First-principles data

the reaction CH2CHCH* → CH2CHC* + H* on Rh(111); rev-vdW-DF2 (remark: not checked against measurements); energy change of the surface reaction, each species adsorbed on its own: -0.22 eV
isolated Ag atom adsorbed on the clean α-Al2O3(0001) surface, without surface reaction; r2SCAN+rVV10 (remark: this method missed its lab check); binding energy relative to the free atom (positive = bound): 0.89 eV
gaseous AlH2(AsH3), name: (arsine)dihydridoaluminium; ωB97M-V//ωB97X-D3(BJ); energy change on structural relaxation of the cation after vertical ionization: -0.81 eV; energy change of the anion on relaxation from the neutral geometry: -0.40 eV
glassy InGaZnO4, In atom (bonded to 5 O; to 6 O without the defect; 2.38 Å from the defect) at an O vacancy holding one H (charge +1; as H on metal; the missing O was bonded to 3 In and 1 Zn; nearest metals Zn at 1.8 Å, In at 2.1 Å, In at 2.4 Å, In at 2.5 Å and Ga at 3.6 Å); DFT-r2SCAN (remark: not checked against measurements; a learned potential made the glass; without the cell's charged background, about 0.2 eV higher per unit of positive charge; with the core hole its sign may differ); initial-state In 1s core-level binding energy shift relative to the In average in the defect-free film: 0.48 eV; ΔE_B(In 1s, initial state) with respect to the same site in the defect-free cell: 0.50 eV
second transition state in the aqueous cleavage of the Si-H bond of Si-H at a corner of a ten-atom cage cut from silicon and capped with H, as on a (111) face (a cluster model of silicon) by water, 3 further explicit waters, in pure water, associative path; at this point: Si-H breaks and 2 H transfers; ωB97M-V/SMD//B3LYP-D4; Wiberg bond order between the central Si and the leaving H: 0.42; intrinsic atomic orbital (IAO) charge on the Si center: 0.52 e; partial charge on the leaving hydrogen from intrinsic atomic orbital analysis: -0.30 e
amorphous TiO2 with 4.1 OH per nm², reaction O-H* + SiMe2(NMe2)2 → O-SiMe2(NMe2)* + HNMe2 (SiMe2(NMe2)2 = bis(dimethylamino)dimethylsilane), 1.46 nm² cell; HSE06-D3(BJ)//r2SCAN+rVV10 (remark: not checked against measurements; one patch of a glass that a learned potential made); reaction energy with the products still adsorbed, referenced to the separated reactants: -2.25 eV; energy of the separated products relative to the separated reactants: -1.53 eV; gaseous product desorption energy: 0.72 eV
amorphous indium-gallium oxide (1:2 In:Ga), H atom (neighbours Ga at 1.72 Å (which has 4 O), Ga at 1.85 Å (4 O); nearest O at 2.32 and 2.40 Å) at an O vacancy holding two H (charge +2; as one H on metal and a hydroxyl; the missing O was bonded to 4 Ga; nearest metals Ga at 1.8 Å, Ga at 2.0 Å, Ga at 2.2 Å, Ga at 2.2 Å and Ga at 3.3 Å); DFT-r2SCAN (remark: such values missed their lab check, which had only other elements; a learned potential made the glass); ²H quadrupole coupling constant C_Q: -0.038 MHz; EFG tensor asymmetry: 0.60
bare Co(0001) versus methylated amorphous SiO2 (a model of SiOCH), with 2.8 Si-CH3 and 1.4 OH per nm², initial uptake of bis(ethylcyclopentadienyl)ruthenium after the inhibitor butanal (100 Pa; a layer with a one-molecule gap in each cell wherever it stays), precursor at 10 Pa; transition-state theory on optB88-vdW//r2SCAN+rVV10 (no better than guessing on published processes) (remark: r2SCAN+rVV10 missed its lab check on sticking probabilities; first steps on ideal surfaces, not a film's selectivity; one patch of a glass that a learned potential made; the slab may have a lower form; this approach missed its lab check on selectivity; uptake on Co(0001) is rough; uptake on SiOCH may be too high); decadic logarithm of the uptake rate ratio r(Co(0001))/r(SiOCH) at 250 °C: 0.8; decadic logarithm of the uptake rate ratio r(Co(0001))/r(SiOCH) at 350 °C: -0.1
gas-phase ion-pair formation e⁻ + NHMe → CH3⁺ + NH⁻ + e⁻, parent molecule: methylaminyl radical; CCSD(T)//ωB97X-D3(BJ) (remark: not checked against measurements); 0 K thermochemical threshold energy: 12.75 eV
HfSiO4 (I41/amd), vacancy of Hf, net spin 1 μB at charge -3 and 0 μB at charge -4; DFT-r2SCAN (remark: one charge is never the lowest (negative U); less sure for a partly filled level; such values missed their lab check); relaxation energy in charge state -3, from the equilibrium geometry of charge state -4: 0.51 eV; Huang–Rhys factor S for relaxation in charge state -3 from the geometry of charge state -4: 10; effective harmonic phonon energy of the q = -3 potential energy curve in the -3/-4 configuration coordinate diagram: 29 meV; relaxation energy in charge state -4, from the equilibrium geometry of charge state -3: 0.57 eV; Huang–Rhys factor S for relaxation in charge state -4 from the geometry of charge state -3: 12; effective harmonic phonon energy of the q = -4 potential energy curve in the -3/-4 configuration coordinate diagram: 32 meV
wurtzite AlN, point defect Cl(N), charge -1, spin 1/2, about Cs symmetry, nucleus: Al with 3 N at 1.89 to 1.99 Å and 1 Cl at 2.31 Å, with the most spin; DFT-HSE06 (remark: the isotropic part lacks core polarization); smallest-magnitude principal value of the ²⁷Al hyperfine tensor: 51.0 MHz; ²⁷Al principal hyperfine constant A_ii (middle in magnitude): 65.8 MHz; largest-magnitude principal component of A(²⁷Al): 91.9 MHz
initially bare β-Si3N4(10-10) surface at an adsorbed Cl coverage of 3.0 nm⁻², cell area 1.32 nm²; r2SCAN+rVV10 (remark: a rebuilt layer, which a real surface needn't reach); avg. Bader partial charge prior to modification, surface Si binding 1 added Cl: 3.11 e; ⟨q_Bader⟩ after modification, surface Si coordinated by 1 added Cl: 3.18 e; avg. Si-N back bond length, surface before modification, intact bonds, surface Si with 1 added Cl: 1.666 Å; final mean length of surviving Si–N back bonds at surface Si coordinated by 1 added Cl: 1.730 Å
Si0.5Ge0.5(100)-(2×1) slab with every dimer atom bonded to a single H, etch step (*Si)2(*SiH)GeF + HF(g) → (*Si)2GeF2 + *SiH2 (HF breaking the Ge-Si dimer bond), bonded neighbors of one Ge in the initial state: F (1.76 Å), Si (2.40 Å), Si (2.41 Å), Si (2.45 Å), lateral cell area 1.22 nm²; HSE06-D3(BJ)//r2SCAN+rVV10 (remark: not checked against measurements; one random arrangement of the alloy); pre-reaction adsorption energy, negative for a bound state: -0.41 eV; E(product) − E(separated reactants): -0.57 eV
Cl dopant at the coincident-lattice interphase boundary between Rh(111) and body-centred cubic Ta(110), one impurity atom per 0.75 nm², near-coincidence match of 6:5 surface cells, in-plane rotation 19.5°, misfit accommodated by straining the tantalum -0.4% and -2.4%; DFT-r2SCAN (remark: this method missed its lab check; an idealized interface, with no sites tried inside the Ta; the host has moments that may be an artifact; the conductor would break within itself first); Δ(2γ_int) per solute atom in the Rice-Wang model, solute on the Rh fracture surface (negative = embrittling): -4.16 eV; solute-induced change in work of separation, with the solute on the Rh side after fracture: -0.89 J/m^2
bare Cu(111), reaction [C2H5O]* + Hf(MeCp)2Me(OMe) → Me* + [C2H5O]Hf(MeCp)2(OMe) (Hf(MeCp)2Me(OMe) = methoxo(methyl)bis(methylcyclopentadienyl)hafnium) at a full inhibitor layer of ethanol (bound by EtOH → C2H5O* + ½ H2; 4.7 per nm²), less one molecule per cell,, 1.48 nm² cell, gas at 10 Pa; transition-state theory on r2SCAN+rVV10 (remark: not checked against measurements; a higher saddle may lie on the way; an unconfirmed saddle; with estimated vibrations); Arrhenius activation energy E_a with the adsorbed state as initial state, T = 250 °C: 1.01 eV; log10(ν / s⁻¹) of the reaction out of the adsorbed state at 250 °C: 11.6; log10 k_fwd (k_fwd in s⁻¹, adsorbed reactant) at 250 °C: 1.8; common logarithm of the rate coefficient for the reverse process (per second) at 250 °C: -2.3; log10 γ (γ = reaction probability per collision) at 250 °C: -8.9
amorphous phase of In-Ga-Zn-O with 2:1:3 cation stoichiometry, O atom (neighbours Ga at 2.01 Å (which has 4 O), Ga at 2.01 Å (4 O), Zn at 2.06 Å (4 O), Zn at 2.14 Å (4 O); 2.21 Å from the defect) at an O vacancy (charge +2; the missing O was bonded to 1 In, 1 Ga and 2 Zn; nearest metals Zn at 2.1 Å, Zn at 2.2 Å, In at 2.4 Å, Ga at 2.5 Å and In at 3.0 Å); LAK on r2SCAN geometries (remark: such values missed their lab check; a learned potential made the glass); ¹⁷O quadrupole coupling constant (C_Q): 2.06 MHz; EFG tensor asymmetry: 0.72